Computed values

crystal, space group, system, theory, remark, result
(001) Ti2TaCo3 surface, "Imma, No. 74", slab thickness = 17.6 Å, DFT-HSE06, doubtful: it includes the strain energy of another functional's geometry, γ_surf 2.62 J m⁻²
HfCo6As4, "P-6m2, No. 187", "neutral interstitial oxygen (O_{i}), 33-atom supercell", DFT-PBEsol, -, largest displacement magnitude among host-lattice atoms 0.659 Å